Simulation summary

According to HSE06, a Cl–Ta defect pair (Cl_O–Ta_Zr) in monoclinic zirconia (charge 0, spin 1, on the O site with 3 Zr at a mean 2.09 Å, about C1 symmetry, nucleus: O with 3 Zr at 2.15 to 2.21 Å and 1 Ta at 2.16 Å, 2.16 Å from the atom with the most spin) (remark: the sign means little, as η is near 1) has a quadrupole coupling eQVzz/h of ¹⁷O of -0.73 MHz and a field-gradient asymmetry η of 0.98.
According to r2SCAN+rVV10//rev-vdW-DF2, TaF5/TaSi2(10-12) (Si-terminated, Si precoverage 11.8 nm⁻²) (supercell area of 1.53 nm²) (remark: the same calculation in rev-vdW-DF2 missed its lab check on clean surfaces) has an adsorption energy (negative if bound) of -0.95 eV and a change in adsorption energy from the clean surface (positive if weaker) of -0.03 eV.
According to HSE06, amorphous indium tin oxide (In:Sn = 5:1 in atomic ratio) with interstitial hydrogen (electron chemical potential at the CBM, ½H2 as the reservoir) (remark: a learned potential made the glass; not checked against measurements; some of its traps are shallow in r2SCAN, and may ionise in a larger cell) has a standard deviation over sites of the formation energy (charge -1) of 0.58 eV.
According to PBEsol, volume diffusion of Te in fcc Rh (remark: the same calculation in r2SCAN missed its lab check) has an energy of the substitutional Te above the most stable state of Te there of 0.00 eV and an energy of the pair of substitutional Te and a vacancy on Rh sites above the most stable state of Te there of 1.45 eV.
According to r2SCAN, W_Sn-doped Zn2SnO4 (P4122) at 25% site fraction, 3.1×10²¹ W/cm³ (regularly spaced neutral dopants, constrained to the pristine r2SCAN cell, no SO coupling) (remark: not checked against measurements; dopant states pin the Fermi level, so the carrier count is an estimate) has a mean energy of the second-lowest majority-spin W d level in the conduction band (above the valence band edge) of 3.52 eV, a bottom of the second-lowest majority-spin W d level in the conduction band (above the valence band edge) of 3.25 eV, a top of the second-lowest majority-spin W d level in the conduction band (above the valence band edge) of 3.77 eV, a filling of the second-lowest majority-spin W d level in the conduction band of 0.0 % and a share on W of the second-lowest majority-spin W d level in the conduction band of 71 %.
At the rev-vdW-DF2 level, tantalum occupying one tungsten site in a single layer of 2H-WS2 in vacuum with both in-plane lattice constants expanded by 2% (remark: such values missed their lab check) shows a transition level above valence band (+1/0) of -0.28 eV, a transition level below conduction band (+1/0) of 1.73 eV, a transition level relative to the vacuum level (+1/0) of -6.15 eV, a transition level above valence band (0/-1) of 0.50 eV, a transition level below conduction band (0/-1) of 0.95 eV and a transition level relative to the vacuum level (0/-1) of -5.36 eV.
According to r2SCAN, S substituting for N at an a-type threading edge dislocation (TED) in GaN (gallium nitride) (space group P63mc) (Burgers vector 1/3⟨11-20⟩, line along [0001], glide plane (1-100), core structure: 8 ring, one defect per 10.4 Å of line) (remark: this method missed its lab check in Si; the clean core has a lower form, which was corrected for; the core shifts or is rebuilt, so it depends on the defects' spacing) has a binding energy to the dislocation (positive if they attract, charge +1) of 2.04 eV.
At the LAK on r2SCAN geometries level, an O atom (bonded to 2 In and 1 Ga; 3.72 Å from the defect) at interstitial H (charge +1; as a hydroxyl; nearest metals Ga at 2.4 Å, In at 2.6 Å, In at 2.7 Å, In at 2.8 Å and In at 3.1 Å) in a-InGaO (In:Ga = 3:1) (remark: such values missed their lab check; a learned potential made the glass) shows a quadrupole coupling C_Q of ¹⁷O of 4.52 MHz.
According to r2SCAN-D4/SMD//B3LYP-D4 with no outer waters, the aqueous conversion of [Ce(C5H8NO2)(H2O)7]²⁺ (tricapped trigonal prismatic, doublet, ligand bound by 1 amine N and 1 carboxyl O) to [Ce(C5H8NO2)(H2O)8]²⁺ (capped square antiprismatic, doublet, ligand bound by 1 carboxyl O) (balanced by liquid water; ligand, in any protonation state: L-prolinate) (remark: not checked against measurements; Ce's f orbital was held fixed, which can move it by several kJ/mol) has a standard Gibbs energy change at 25 °C of 1.1 kJ/mol.
According to BEEF-vdW on rescaled rev-vdW-DF2 geometries, stepped Mo(321) with one Mo atom at a depth of 2.3 Å replaced by H (H off-centre in the vacancy, vacancy formation energy included) (remark: the same calculation in rev-vdW-DF2 missed its lab check on pure metals; metastable, as a structure with a displaced host atom lies over 1 eV lower) has a substitution energy (H taken from gaseous ½ H2, Mo returned to solid Mo) of 2.76 eV and a segregation energy (from the like site 4.0 Å deep, negative if this site is favored) of 0.03 eV.
At the HSE06//r2SCAN+rVV10 level, the reaction O(surface) + 2 HF(g) → 2 F(surface) + H2O(g) on fluorinated anatase TiO2(101) (F_term = 5.2 nm⁻², F_br = 5.2 nm⁻²) after exchanging 5.2 O nm⁻² for 2 F each (1.16 nm² supercell) (remark: not checked against measurements; a rebuilt layer, which a real surface needn't reach) shows a mean reaction energy (from zero up to this coverage) of -0.80 eV and a mean reaction energy (from 3.4 per nm² up to this coverage) of -0.98 eV.
According to ωB97M-V//ωB97X-D3(BJ), the gas-phase dissociative ionization e⁻ + PtCpMe3 → PtCpMe2 + CH3⁺ + 2 e⁻ (remark: not checked against measurements) has a thermochemical threshold energy at 0 K of 11.94 eV.
At the r2SCAN+rVV10 level, the reaction O-H* + O-Co(iPr-amd)* → (O)2Co* + HiPr-amd (later ligand exchange; following O-H* + Co(iPr-amd)2 → O-Co(iPr-amd)* + HiPr-amd; the grafted Co is bonded to one O of the surface; iPr-amd = N,N'-diisopropylacetamidinato) on non-crystalline SiO2 with 4.1 surface OH per nm² (1.45 nm² supercell) (remark: not checked against measurements; its electronic state is in doubt; one patch of a glass that a learned potential made; the initial surface has a lower form; the reference surface isn't in its lowest form) shows a reaction energy (to the separated products, at the best site found) of 1.07 eV.
At the r2SCAN molecular dynamics level, the recoil ejection of F from the surface of hydroxylated α-Al2O3(0001), with 15.3 bridging OH per nm², then modified (added HF: 0.7 per nm²) (kick along the outward normal to the F atom, which has 2 F-Al bonds to the surface and lies 3.22 Å below the highest atom, 1.37 nm² cell at 0 K, one trajectory after a recoil of 9.583 eV) shows a rise of the F (at 5.55 fs) of 0.54 Å, a rise of the F (at 11.52 fs) of 1.07 Å, a rise of the F (at 16.9 fs) of 1.52 Å, a rise of the F (at 23.86 fs) of 2.06 Å, a rise of the F (at 30.07 fs) of 2.50 Å and a rise of the F (at 37.98 fs) of 3.04 Å.
At the DD-PBE0 on HSE06 geometries level, vanadium at the Si position neighboring a C monovacancy in 4H-silicon carbide (space group P63mc) (4H polytype, charge +2, spin 1/2, on the hexagonal site of C and the quasi-cubic site of Si, about Cs symmetry, nucleus: C with 3 Si at 1.89 to 1.90 Å and 1 V at 2.06 Å, 2.06 Å from the atom with the most spin) shows an isotropic ¹³C hyperfine coupling a of -20.1 MHz, an axial ¹³C hyperfine coupling b (A∥ = a + 2b) of 1.41 MHz and a net spin on the atom (in its Voronoi cell) of -0.008 electrons.
At the r2SCAN on r2SCAN+rVV10 geometries level, a surface Cu atom (bonded to 9 Cu, and to C of the adsorbate; 0.1 Å above the adsorbate-free surface's top heavy atom; one of 3 alike) beside the adsorbed product of the step Pt(MeCp)Me3 → Pt(MeCp)Me2* + Me* on pristine copper (111) substrate (adsorption density 1.14 nm⁻²) (remark: the product may have lower forms) shows a Bader charge of Cu (ground state) of 0.11 e, a Bader charge of Cu (with the core hole, counting its charge) of 0.61 e and a range of the initial-state Cu 2p3/2 shifts over the like atoms (highest less lowest) of 0.06 eV.
At the LAK on r2SCAN geometries level, an O atom (bonded to 2 In and 2 Zn; to 3 In and 2 Zn without the defect; 3.63 Å from the defect) at an O vacancy holding one H (charge -1; as H on metal; the missing O was bonded to 3 In; nearest metals In at 1.8 Å, In at 2.1 Å, In at 2.7 Å, In at 3.5 Å and In at 3.6 Å) in a-InZnO (In:Zn = 2:1) (remark: such values missed their lab check; a learned potential made the glass; it may ionize in a larger cell; metals trap two of the electrons, and in HSE06 such forms are almost never as stable as charge +1; the sign means little, as η is near 1) shows a quadrupole coupling C_Q of ¹⁷O of -1.90 MHz.
At the harmonic transition-state theory on rev-vdW-DF2 level, the reaction Ru(cymene)(chd)* → Ru(cymene)* + chd* on Ru(0001) precovered with 10.1 H per nm² (1.59 nm² cell, chd: 1,3-cyclohexadiene, cymene: p-cymene) (remark: this method missed its lab check on clean surfaces' barriers; the layer rearranges into a higher form than its reference, and a lower one may exist; the search may have missed a lower arrangement of the layer; the path may rise further; any barrier to entering the layer is left out; only an estimate, as no saddle converged; may be too fast, as any rise to the separated fragments isn't counted) shows a log10 of the reaction probability per collision from the gas (300 °C, if the layer doesn't block it) of -2.3.
According to HSE06 on r2SCAN geometries, an O atom (bonded to 2 In, 1 Ga and 1 Zn; 3.74 Å from the defect) at interstitial H (charge -1; as H on metal; nearest metals Zn at 1.7 Å, In at 1.8 Å, Zn at 2.8 Å, Ga at 3.1 Å and In at 3.2 Å) in amorphous oxide with a metal composition of In:Ga:Zn = 3:1:1 (remark: such values missed their lab check; a learned potential made the glass; usually not the lowest form at this charge) has a quadrupole coupling C_Q of ¹⁷O of 4.40 MHz.
According to r2SCAN, Pd at the Ta position (Pd_Ta) in TaN (tantalum nitride) (space group P-6m2) (chemical-potential range limited by precipitation of the pure elements or by vacancies forming spontaneously, without other compounds as competing phases) (remark: not checked against measurements) has a solution energy (Ta-rich, Pd from bulk Pd) of 4.18 eV and a solution energy (N-rich, Pd from bulk Pd) of 1.52 eV.
According to r2SCAN with half a core hole, an O atom (neighbours Zn at 1.93 Å (which has 4 O), Zn at 1.96 Å (4 O), Zn at 2.06 Å (5 O), Zn at 2.07 Å (5 O)) in a-GaZnO (Ga:Zn = 1:5) (quenched structure 2, no defects, broadening of 1 eV, energy axis shifted so the ZnO peak matches experiment) (remark: not checked against measurements; a learned potential made the glass) has a peak cross-section of the O K-edge absorption (1st of 3 peaks) of 0.81 Mb, a peak cross-section of the O K-edge absorption (2nd of 3 peaks) of 0.97 Mb and a peak cross-section of the O K-edge absorption (3rd of 3 peaks) of 0.87 Mb.
At the HSE06 level, a C–C defect pair (C_B–C_N) in c-boron nitride (ground-state configuration in each charge state) (remark: not checked against measurements) shows a transition level above valence band (+1/0) of 0.07 eV, a pressure coefficient of the transition level's height above the valence band (+1/0) of -3 meV/GPa and a pressure coefficient of the transition level's depth below the conduction band (+1/0) of 6 meV/GPa.
According to r2SCAN, polar orthorhombic (Pca21) ZrO2 with uncompensated vacancies on 1.56% of the O sites ((111) film at 0% biaxial strain, Zr32O63 cell, lowest unconstrained path found for polarization reversal in 32 formula units) (remark: not checked against measurements; a path that begins at a vacancy wasn't tried) has a switching barrier of 38.8 meV per formula unit.
At the LAK on r2SCAN geometries level, an O atom (bonded to 2 In and 2 Zn; 3.66 Å from the defect) at an O vacancy (charge +2; the missing O was bonded to 4 Zn; nearest metals Zn at 1.9 Å, Zn at 2.0 Å, Zn at 2.1 Å, Zn at 2.9 Å and Zn at 3.3 Å) in amorphous In-Zn oxide (In:Zn = 1:5) (remark: such values missed their lab check; a learned potential made the glass) shows a quadrupole coupling C_Q of ¹⁷O of -2.18 MHz.
At the r2SCAN level, a Mg–O defect pair (Mg_Ga–O_As) in zinc-blende gallium arsenide (space group F-43m) (charge 0, Cs symmetry, atom: the defect's O, with 2 Ga and 1 Mg as neighbours) shows a single-atom (Einstein) wavenumber (stiffest axis, with all other atoms held) of 437 cm-1, a single-atom (Einstein) wavenumber (middle axis, with all other atoms held) of 434 cm-1 and a single-atom (Einstein) wavenumber (softest axis, with all other atoms held) of 249 cm-1.
According to PBEsol, a one-monolayer-thick SnS nanosheet adopting the SnS structure type (at +2% biaxial strain, in a form that is relaxed from a start with the two planes slid opposite ways, and the metals close together between the chalcogens, on the polar form's lattice) (remark: not checked against measurements) has an energy relative to the polar form of 393.89 meV per 4-atom cell.
According to r2SCAN, solute Li atoms in HfC (hafnium carbide) (space group Fm-3m) (chemical-potential range limited by precipitation of the pure elements or by vacancies forming spontaneously, without other compounds as competing phases) (remark: this method missed its lab check) has an equilibrium activation energy of diffusion by Hf vacancies, from its most stable site (Hf-rich) of 12.54 eV and an equilibrium activation energy of diffusion by Hf vacancies, from its most stable site (C-rich) of 9.65 eV.
At the HSE06 level, As on Ga's site near the interface of Al2O3 on cation-terminated In0.5Ga0.5As(001) (9.3 Å into the In0.5Ga0.5As from interface 2, the lower cation-terminated (001) face of In0.5Ga0.5As against Al2O3, at a site bonded to 4 As) (remark: one site in one model; this method missed its lab check) shows a transition level above valence band of amorphous Al2O3 (+1/0) of 2.33 eV and a transition level below conduction band of amorphous Al2O3 (+1/0) of 3.11 eV.
According to RPBE on r2SCAN geometries, solute Au atoms in ZrSi2 (zirconium disilicide) (space group Cmcm) (chemical-potential range limited by precipitation of the pure elements or by vacancies forming spontaneously, without other compounds as competing phases) (remark: not checked against measurements) has an equilibrium activation energy of diffusion as an interstitial, from its most stable site (Zr-rich) of 4.37 eV and an equilibrium activation energy of diffusion as an interstitial, from its most stable site (Si-rich) of 3.54 eV.
At the r2SCAN+rVV10//rev-vdW-DF2 level, the reaction IrF* + H* → Ir* + HF* on Ir(100) (remark: this method puts whole depositions too far uphill) shows a reaction energy (each species adsorbed separately) of 1.70 eV.
At the CCSD(T)//ωB97X-D3(BJ) level, the gas-phase dissociative electron attachment e⁻ + GaMe(Me-amd) → GaMe + Me-amd⁻ (Me-amd: N,N'-dimethylacetamidinato) (remark: not checked against measurements) shows a thermochemical threshold energy at 0 K of 0.58 eV.
At the harmonic transition-state theory on RPBE//rev-vdW-DF2 level, the reaction Hf(HN(CH3)2)(N(CH3)2)2(NH2)(Cp)* → Hf(N(CH3)2)2(NH2)(Cp)* + HN(CH3)2* on Hf/N-terminated HfN(100) (remark: only an estimate, as no saddle converged) shows a log10 of the forward rate constant in s⁻¹ (200 °C) of 13.0, a log10 of the forward rate constant in s⁻¹ (300 °C) of 13.1, a log10 of the forward rate constant in s⁻¹ (400 °C) of 13.1 and a log10 of the backward rate constant in s⁻¹ (300 °C, per site at unit coverages) of 4.9.